We ran PBEsol+SOC on a (010) film of CaPtGa2 (about 10 Å thick) and found that its DOS within ~0.2 eV of E_F is 0.491 states/eV per atom.
We ran HSE06+BSE on Sc2HfO5 in Cmcm and found that its exciton binding energy (lowest direct state) is 0.920 eV, its lowest bright exciton energy is 5.824 eV and its refractive index at 589 nm including excitonic effects is 2.022.
When the (010) surface of NiCu5Al4 in Cm (8.1 Å film) is calculated with WC, the E_vac − E_F is 4.53 eV.
We ran SevenNet-0 (machine-learned potential) on YAuSi in P-6m2 (remark: without LO-TO splitting) and found that its highest phonon wavenumber at q = 0 (without LO–TO splitting) is 308 1/cm.